Simulation summary

With AM05, we obtain for In₃AsS₃ (Cm, No. 8) (+1.5% uniaxial strain along [001]) an atomic volume of 28.8 Å3/atom.
With HSE12s, we obtain for InAl3PSb3 (R3m) (on the lattice of GaAl3PSb3) a calculated band gap Eg of 1.15 eV.
Calculations on Cd3Zn2Se2Te3 (Imm2) (-1% biaxial strain in the (010) plane) with PET-OMat-S (machine-learned potential) (remark: without LO-TO splitting) yield a maximum zone-center phonon frequency (no LO-TO splitting) of 190 cm⁻¹.
Calculations on Li₂Be₂PAs (P4mm, No. 99) with PBEsol yield a static relative permittivity of 15.1.
With vdW-DF-cx, we obtain for corundum V2O3 (R-3c) (-1% biaxial strain in the (10-10) plane) a density of states within about 0.2 eV of the Fermi energy of 0.330 states/eV per atom, a spin polarization ratio near the Fermi energy of 30.20 % and a largest local spin magnetic moment μ_spin of 0.973 Bohr magnetons. When unstrained V2O3 (R-3c) is measured, the ordered moment is 1.2 μB (for V).
Calculations on Mg₂CdZnSe₄ (Cm, No. 8) with HSE06 yield a volumetric mass density of 4.296 g/cm^3, an average nearest-neighbour interatomic distance of 2.535 Å, a unit-cell parameter a of 15.51 Å, a lattice parameter b of 4.201 Å, a lattice parameter c of 7.275 Å and a β (conventional cell) of 117.8 degrees.
With PET-MAD-S 1.6 (machine-learned potential), we obtain for In₄AsPBi₂ (I-4, No. 82) (+0.75% biaxial strain in the (001) plane) a min. optical phonon freq. at Γ (imag. as negative) of 36.98 cm⁻¹.
Calculations on AgAlSe₂O₈ (C2/m, No. 12) with PBEsol yield a Hill-averaged shear modulus GH of 23.53 GPa, an aggregate Young's modulus Y (VRH) of 59.64 GPa, an isotropic Poisson ratio (VRH) of 0.267, a longitudinal sound velocity vl (polycrystalline) of 4.099 km/s and a shear sound speed (polycrystalline) of 2.311 km/s.
Calculations on CaBiS₂Br (C2/m, No. 12) (+2% biaxial strain in the (010) plane) with r2SCAN yield a min. optical phonon freq. at Γ (imag. as negative) of 31.29 cm⁻¹, an average ε∞ of 5.416 and a n∞ (orientational average) of 2.327.
With PBEsol+D3(BJ), we obtain for LaFBr₂ (P6₃/mmc, No. 194) (+1.5% uniaxial strain along [11-20]) (remark: doubtful: it relaxed to a cell whose proportions differ from the given one's by over 8%) a min. optical phonon freq. at Γ (imag. as negative) of 27.80 cm⁻¹.
Calculations on ZrTiTe4 (P2/m) (-2% uniaxial strain along [001]) with HSE06+D3(BJ) (remark: doubtful) yield a density of states within about 0.2 eV of the Fermi energy of 0.243 states/eV per atom.
With HSE06, we obtain for Al₄NP₂Bi (P-4m2, No. 115) (on the lattice of Al4NP2Sb) a min. optical phonon freq. at Γ (imag. as negative) of 46.11 cm⁻¹.
Calculations on YScC (P2/m, No. 10) (+0.8% uniaxial strain along [010]) with PET-OMat-S (machine-learned potential) yield a total energy per atom referenced to zero strain of 0.544 meV atom⁻¹ and a uniaxial tensile stress (negative in compression) of 1.033 GPa.
Calculations on Ca3WO6 (P21/c) (+0.75% shear strain between [100] and [010]) with r²SCAN+SOC yield a calculated direct band gap of 3.775 eV.
Calculations on CsRbLi₂Zn₂O₄ (C222, No. 21) (-2% uniaxial strain along [001]) with r2SCAN yield a maximum first-shell Cs–neighbour separation r_max of 3.891 Å and a strain averaged over the two transverse directions of 0.458 %.
Calculations on MgLaScCd (F-43m, No. 216) (-1% uniaxial strain along [100]) with HSE06 yield a calculated band gap Eg of 0.00 eV.
With LDA, we obtain for InAlP₂ (P3m1, No. 156) an atomic volume of 22.3 Å3/atom.
Calculations on Ni₂CuAl (I4/mmm, No. 139) (-0.5% biaxial strain in the (001) plane) with HSE06 yield a min. optical phonon freq. at Γ (imag. as negative) of 196.7 cm⁻¹.
With r2SCAN, we obtain for MgHg4Se2Te3 (I-4m2) a formation energy per atom of -0.45 eV per atom.
Calculations on Cu₂CoSiS₄ (Pc, No. 7) with r²SCAN+rVV10 (remark: not the ground state; doubtful) yield an electron effective mass of 1.88 m₀.
Calculations on CdInAsS (R3m, No. 160) with MACE-MPA-0 (machine-learned potential) yield a Hill-averaged shear modulus GH of 19.50 GPa, an aggregate Young's modulus Y (VRH) of 52.09 GPa, a single-crystal elastic constant C11 of 80.70 GPa, a single-crystal elastic constant C12 of 37.81 GPa, a single-crystal elastic constant C13 of 34.79 GPa and a single-crystal elastic constant C33 of 101.8 GPa.
Calculations on Mg2PbSiAs4 (I-4) with HSE06 yield an elastic Debye temperature θD of 267.0 K.
With SCAN+rVV10, we obtain for Cd2BiSbO6 (R-3) a calculated direct band gap of 3.014 eV.
Calculations on SrCdO₂ (R-3m, No. 166) with SCAN (remark: doubtful: it includes the strain energy of another functional's geometry) yield a formation energy per atom of -2.14 eV per atom.